DFT results

Q: What does G0W0@r2SCAN give for Ra2Ba2O(O2)3 (C2/m)?
A: The theoretical Eg^G₀W₀ is 4.80 eV.